RPBE//rev-vdW-DF2 predicts that Ti(CH₃)Cl₃(ads) → Ti(CH₃)Cl₂(ads) + Cl(ads) on Al₃Ti(110) (Al termination, H precoverage 17.1 nm⁻²) (surface cell area 1.4 nm²) (remark: the search may have missed a lower arrangement of the layer) has an activation barrier from the adsorbed reactant of 0.26 eV. DFT-r2SCAN gives an O atom (bonded to 3 Ga and 1 Zn; 3.20 Å from the defect) at interstitial H (charge -1; as H on metal; nearest metals Ga at 1.6 Å, Ga at 1.6 Å, Ga at 2.5 Å, Ga at 3.1 Å and Ga at 3.3 Å) in a-InGaZnO (In:Ga:Zn = 1:4:1) (remark: such values missed their lab check; a learned potential made the glass; usually not the lowest form at this charge; includes a lasting rearrangement of the glass) a quadrupole coupling C_Q of ¹⁷O of 1.17 MHz and a field-gradient asymmetry η of 0.83. RPBE + harmonic transition-state theory on rescaled rev-vdW-DF2 geometries and vibrations gives N diffusion in θ-CuAl₂ toward the Al-terminated (001) surface (weakest-bound of 4 N adatoms per supercell (5.5 atoms/nm²), from its preferred site 2.15 to 5 Å below the surface to its preferred subsurface site in the top 2.15 Å, others still adsorbed) (remark: not checked against measurements) a log10 of the rate constant in s⁻¹ (200 °C) of 2.5, a log10 of the rate constant in s⁻¹ (300 °C) of 4.3 and a log10 of the rate constant in s⁻¹ (400 °C) of 5.6. optB88-vdW//rev-vdW-DF2 predicts that the reaction Hf(NH2)Cp2Cl2* → Hf(HCl)Cp2(NH)Cl* on Hf/N-terminated HfN(100) (remark: this method puts whole depositions too far uphill; an adsorbate's ring lies on the surface, and has nearly left its metal) has a reaction energy (each species adsorbed separately) of 1.54 eV. r2SCAN ΔSCF on r2SCAN+rVV10 geometries predicts that an O atom (in C9H21O3Ti; bonded to C and Ti; accepting an H bond from N; one of 3 alike) of the adsorbed product of the step N-H* + Ti(OiPr)4 → N-Ti(OiPr)3* + iPrOH on NH/TiN(111) (1 ML, bulk-continuation N sites) (surface coverage 1.08 nm⁻²) (remark: not checked against measurements; an idealized termination; the product may have lower forms; the hole is probably overscreened in this small cell) has a core-level O 1s binding-energy shift (relative to O bonded to C and Ti in gaseous Ti(OiPr)4, after adding the adsorbate-free surface's work function) of -1.83 eV and a final-state (screening) part of the O 1s shift (relative to O bonded to C and Ti in gaseous Ti(OiPr)4, after adding the adsorbate-free surface's work function) of -1.58 eV. r2SCAN+rVV10 predicts that perovskite BaTiO₃ with 2 K on the Ba site and 2 Ta on the Ti site in 8 formula units (one SQS realization, zero-stress geometry, s.g. Cm) (remark: not checked against measurements) has an effective coordination number of Ba of 11.8, a largest displacement of Ba from its ideal site of 0.12 Å, a mean bond length of Ti of 1.943 Å, a shortest bond of Ti of 1.819 Å, an effective coordination number of Ti of 5 and a largest displacement of Ti from its ideal site of 0.23 Å. optB88-vdW//rev-vdW-DF2 predicts that SiCl₃I* → SiCl₃* + I* on the Mo/Si-terminated (110) surface of tetragonal MoSi₂ (remark: the same calculation in rev-vdW-DF2 missed its lab check) has an activation barrier from the adsorbed reactant of 0.19 eV and an energy of the transition state relative to the gas-phase reactant of -2.13 eV. rev-vdW-DF2//r2SCAN+rVV10 predicts that the reaction GaCl3(g) → GaCl2* + Cl* (dissociative adsorption; GaCl2 goes to the As atom and Cl to the Ga atom) at two bonded surface atoms (bare Ga and bare As) on clean GaAs(111)A-2×2 (1.66 nm² cell) (remark: r2SCAN+rVV10 missed its lab check on barriers) has an activation barrier (from the adsorbed state) of 0.13 eV and a transition-state energy (relative to the separated reactants) of -1.39 eV. CCSD(T)//ωB97X-D3(BJ) predicts that the gas-phase ion-pair formation e⁻ + SbMe2(tBu) → SbMe2⁻ + tBu⁺ + e⁻ (remark: not checked against measurements) has a thermochemical threshold energy at 0 K of 8.12 eV. rev-vdW-DF2 on r2SCAN+rVV10 geometries gives the reaction In-O + H2S → In-SH + H-O of one molecule with one In-O bond in non-crystalline In₂O₃ (one typical site: 2.1 Å bond, attacked In with 5 O neighbors, leaving O with 4 In neighbors, angles to the bond 99°, 106° and 126°) (remark: barely checked against measurements; a learned potential made the glass; other bonds change too; probably about 0.2 eV too low, to judge by coupled cluster on molecules; the search is unsure in glasses with a metal; includes a lasting rearrangement of the glass) a transition-state energy (relative to the free gas and the empty glass) of 4.05 eV. rev-vdW-DF2 predicts that CH3CN adsorbed on Si-terminated CoSi2(111) precovered with 2.7 Co per nm² (1.12 nm² cell) (remark: this method missed its lab check on clean surfaces) has an adsorption energy (negative if bound) of -1.33 eV and a change in adsorption energy from the clean surface (positive if weaker) of -0.08 eV. optB88-vdW on rev-vdW-DF2 geometries gives an ordered monolayer of the thiol C18H38S (R-SH → RS* + ½ H2, R = octadecyl) on bare NiAl(110) surface (remark: not checked against measurements; a small difference, which magnifies errors) a reaction energy per added molecule (on going from 3.46 to 4.33 per nm², negative if favourable) of -3.0 eV. r2SCAN+rVV10 predicts that an O atom (bonded to C; one of 2 alike) of intact adsorbed CoCp(CO)2 on clean Ge(100)-p(2×2) with buckled dimers (surface coverage 0.78 nm⁻²) has a bond length O-C of 1.14 Å and a height above the adsorbate-free surface's top heavy atom of 2.6 Å. DD-PBE0 on r2SCAN geometries gives an extra Rh atom in amorphous SiO2 of ordinary density, built by bond switching (charge +3, Fermi level at mid-gap, mean over cells' lowest sites) (remark: not checked against measurements; the glass is a bond-switching model) a solution energy (against a free Rh atom) of 4.95 eV. DFT-HSE06 predicts that interstitial-type O defect near the boundary of non-crystalline HfO₂ on non-crystalline InGaZn₄O₇ (d = 0.1 Å from interface 2 into a-HfO₂, bonding: 1 O (q = +2), 2 Hf + 1 In (q = -2)) (remark: one site in one model) has a net spin moment (charge state +1) of 1 μB, a length of the O atom's shortest bond, to O (charge state +1) of 1.307 Å, an intrinsic atomic orbital (IAO) charge of the O atom (charge state +1) of -0.18 e and a largest Hirshfeld spin of one atom, on O (charge state +1) of 0.55 μB. r2SCAN with HSE06 band edges gives a bromine atom occupying an oxygen lattice site (Br_O) in YAG (Y₃Al₅O₁₂) (remark: the host's gap may be too narrow; the carriers probably lie mostly on the host's atoms; this method missed its lab check) a transition level above valence band (+2/+1) of 1.11 eV and a transition level below conduction band (+2/+1) of 5.15 eV.